Computed values

Ni₃In (space group Pm3̄m)
functional: r²SCAN
bulk modulus B_0: 173 GPa

ZrNiSb (space group Pnma)
functional: r²SCAN
density: 8.45 g/cm³
E_hull (compound itself excluded from the hull): 42 meV atom⁻¹
cohesive energy (E_coh): 4.98 eV per atom
DOS at the Fermi level: 0.48 per eV per atom

Be₂Sn₂As₃P (space group C2), (210) face
functional: r²SCAN+rVV10
surface energy γ: 1.05 J/m²

MnHfCl₆ (space group P3̄1c)
functional: Boltzmann equation in r²SCAN+U+rVV10
κ_C/(κ_P + κ_C) at room temperature (r2SCAN+U phonon BTE): 10.00 %
mean phonon linewidth normalized by frequency (Γ/ω) at room temperature in r2SCAN+U with dispersion corrections: 3.6 %

B1 RbBr
functional: AMSET without the carriers' screening of phonons (r²SCAN's bands fitted to HSE06's, with spin-orbit coupling)
POP share of the total electron scattering rate at 900 K (pure crystal): 98 %
AMSET n-type PF_best/PF_worst at 900 K and the optimal doping for the best axis: 1.0
maximum n-type power factor along the best axis at 900 K (AMSET): 1.4 μW/(cm K²)
electrical conductivity at an electron concentration of 10¹⁹ cm⁻³ and 900 K (AMSET): 7 S/cm
electron drift mobility μ computed using AMSET at a carrier density of 10¹⁹ cm⁻³ and 900 K: 4 cm2/V·s

SrAlSi (space group P6̄m2)
functional: r²SCAN
computed VBM–CBM gap: 0.00 eV
expt.: SrAlSi (phase not stated): band gap 0 eV (a metal, no gap)

Rb2TiO3 (space group Cmce)
functional: HSE
static k value: 8.6

MgMn3Cr8O16 (space group P-4m2)
functional: r²SCAN+U
Debye velocity v_D: 4.26 km s⁻¹
maximum speed of sound in any direction: 7.99 km s⁻¹
minimum acoustic velocity v_min over all propagation directions: 3.18 km s⁻¹
acoustic impedance Z (polycrystal): 36.6 MRayl
Cahill's glass limit of the phonon thermal conductivity at room temperature: 1.35 W/m-K

Y₃GaO₆ (space group Cmc2₁)
functional: PBE0
mean atomic volume: 13.2 A^3/atom

KSc(CO₃)₂ (space group R3̄)
functional: r²SCAN
r2SCAN Boltzmann-transport lattice thermal conductivity κ_l along the best-conducting direction at room temperature: 2.48 W/m-K

VFeCo₄Ga₂ (space group I4₁/amd)
functional: r²SCAN
average screening-induced shift of the cobalt 2p3/2 level: -0.14 eV

Y₂W₂O₇ (space group R3m)
functional: r²SCAN
mean atomic volume: 12.2 A^3/atom

Pr₂NiMnO₆ (space group P2₁/c)
functional: r²SCAN+U, at 300 K with vibrations
r2SCAN+U volume at room temperature including vibrational effects: 11.68 A^3/atom

YAgPb (space group P-62m)
functional: r²SCAN
mean atomic volume: 24.6 A^3/atom

ScTiAs (space group P4/nmm)
functional: GGA-PBEsol
bulk modulus B_0: 118 GPa

In₃GaO₆ (space group Ia3̄)
functional: r²SCAN+rVV10
density: 6.97 g/cm³
E_hull (compound itself excluded from the hull): 38 meV atom⁻¹
cohesive energy (E_coh): 4.74 eV per atom

Cu2MgSnTe4 (space group I-42m), pair: Cu Mg
functional: a learned potential
lowest two-atom swap energy from a machine-learned potential (MLIP-relaxed cells, no DFT relaxation): 0.25 eV
ΔE of the lowest-energy other atomic arrangement vs. the reference crystal by machine-learning force field (minimal cells, or any cell if clearly more stable than the reference, MLFF-relaxed and not DFT-relaxed): 5 meV atom⁻¹

Te2O5 (space group P21)
functional: the study of doping limits (r²SCAN+rVV10, against HSE06's band edges)
p-type doping limit relative to the valence band maximum: 0.92 eV
n-type doping limit below the conduction band minimum: 0.07 eV

TiW₇ (space group P4/mmm)
functional: r²SCAN
modulus of rigidity: 134 GPa
E-modulus: 347 GPa

ZnBeO₂ (space group I4̄2d)
functional: Boltzmann equation in r²SCAN
fraction of the phonon thermal conductivity carried by interband tunneling at room temperature (r2SCAN BTE): 1.14 %
max-to-min anisotropy ratio of the phonon thermal conductivity at room temperature from r²SCAN BTE calculations: 1.20
r2SCAN BTE phonon thermal conductivity κ_ph in the direction of poorest heat conduction at room temperature: 23.44 W/m-K
mean relative phonon linewidth at room temperature (BTE, r2SCAN): 0.89 %
r2SCAN direction-averaged lattice thermal conductivity κ_L at room temperature: 26.6 W/m-K

LuP3O9 (space group Cc)
functional: HSE
computed VBM–CBM gap: 7.64 eV

Sb₃Te₂ (space group P3̄m1), wavelength: 633, thickness: 10
functional: r²SCAN+rVV10
remark: only rough, in a semimetal
second-largest principal plasma energy ħω_p as a fraction of the largest: 1

HfTaSe (space group P4/nmm)
functional: optB86b-vdW
net magnetization: 0.00 Bohr magnetons per atom

Ca₃SiO₅ (space group P6₃mc)
functional: HSE
computed minimum direct band gap: 4.38 eV